crystal	space group	case	method	result	expt.
BiNS2F6	Cmmm	+1.5% shear strain between [100] and [010]	GW (G0W0 from HSE06)	calculated minimum direct energy gap 5.645 eV	-
NaBr (sodium bromide)	P63/mmc	at 3 GPa	GLLB-SC	calculated minimum direct energy gap 7.886 eV	NaBr (Fm-3m) at ambient pressure: band gap = 7.7 eV (single crystal)
stannite HgCu2GeS4	-	+2% uniaxial strain parallel to [100]	HSE06	calculated minimum direct energy gap 1.113 eV; strain-induced change in total energy 1.318 meV atom⁻¹; σ (uniaxial, tension positive) 1.065 GPa	unstrained HgCu2GeS4 (high-temperature orthorhombic, Pmn21): band gap = 1.6 eV
C5H5BO4	P21/c	under biaxial strain of -2.4% in the (001) plane	HSE06+D3(BJ)	calculated minimum direct energy gap 3.683 eV; harmonic mean of the directional hole effective masses 2.358 m₀	-
MoSe2	P-6m2	-	DD-PBE0	calculated minimum direct energy gap 1.891 eV	MoSe2 (2H, P63/mmc): smallest direct gap = 1.6 eV
HgCuAgSiS4	I-4	-	HSE06	calculated minimum direct energy gap 1.571 eV	-
WMg4Te3O16	C2	under biaxial strain of -2% in the (001) plane	HSE06	calculated minimum direct energy gap 4.345 eV; strain-induced change in total energy 8.296 meV atom⁻¹; average in-plane normal stress (+ tensile, − compressive) -6.001 GPa	-
AuNaCaGeS4	C2	under biaxial strain of -3% in the (010) plane	sX-LDA	calculated minimum direct energy gap 2.342 eV	-
C4H12F4O2Se2Sn2	P-1	at 8 GPa	PBEsol+D3(BJ)	calculated minimum direct energy gap 3.333 eV	-
C28H18P6	P-1	-	N12-SX	calculated minimum direct energy gap 1.916 eV	-
BiInRb2I6	Fm-3m	-	GW (G0W0 from r2SCAN)	calculated minimum direct energy gap 1.121 eV; median energy of optical transitions 3.023 eV	-
B2PAs	I-42d	-0.8% uniaxial strain parallel to [001]	r2SCAN+rVV10	calculated minimum direct energy gap 1.394 eV	-